First-principles data

* PbAl₇Ga₈As₁₅S (Cm): DFT-HSE06 calculated band gap E_g 1.2 eV
* Cu5S3 (R-3m), no spin: DFT-r2SCAN calculated band gap E_g 0.0 eV
* Na3Bi3Se4S2 (P-3m1): G0W0 with spin-orbit coupling calculated band gap E_g 1.1 eV
* Mg30Pt17Zn2 (P-4m2): DFT-r2SCAN calculated band gap E_g 0.0 eV
* Ag2MgGeO4 (P2/m): DFT-HSE06 calculated band gap E_g 2.1 eV
* In₃CdMgCu₃Si₄S₁₆ (P4̄): DFT-r2SCAN calculated band gap E_g 1.8 eV
* Sm₂LiSbO₆ (P2₁/c): DFT-HSE06 (remark: 4f levels left out) calculated band gap E_g 6.0 eV
* Al₂Si₂O₇ (P3̄1m): DFT-HSE06 calculated band gap E_g 7.8 eV
* BiAl₂As (I4̄2d): DD-r²SCANH with spin-orbit coupling calculated band gap E_g 1.3 eV
* LuSiO2(BO3) (P21/c): DFT-HSE06 calculated band gap E_g 7.0 eV
* Al₆Be₈Mg₃Si₂N₁₆ (P3̄m1): DFT-HSE06 calculated band gap E_g 4.2 eV
* CdLi₂SiSe₄ (I4̄2m): HSE06+D3 calculated band gap E_g 3.1 eV
* Cd₂HgRb₂Te₄ (I222): G0W0 with spin-orbit coupling calculated band gap E_g 2.2 eV
* ThSr₄O₄N (I4/mmm): r²SCAN+rVV10 calculated band gap E_g 0.0 eV
* ReW₂VZr₂O₁₆ (P1̄): DFT-HSE06 calculated band gap E_g 2.3 eV
* Cs2NaLaH6 (Fm-3m): DFT-HSE06 calculated band gap E_g 3.2 eV
* Ga₄SeS₃ (P6₃/mmc): DFT-HSE06 calculated band gap E_g 2.8 eV
* Ru₆Ca₄O₁₉ (I23): DFT-HSE06 calculated band gap E_g 1.8 eV
* Mo₈In₁₅AuO₄₈ (Cm): r²SCANh calculated band gap E_g 2.1 eV
* Mg₁₀C₉N₁₈Cl₂ (P3̄m1): DFT-HSE06 calculated band gap E_g 5.2 eV
* BeCaSi₂S₆ (I4/mcm): r²SCAN+rVV10 calculated band gap E_g 3.1 eV
* W₃TeS₅ (Cmc2₁): DFT-HSE06 calculated band gap E_g 1.6 eV
* BiLuO₂ (R3̄m): DFT-PBEsol calculated band gap E_g 0.0 eV
* Li4GaAl3O8 (C2): an optimally tuned hybrid with spin-orbit coupling calculated band gap E_g 7.9 eV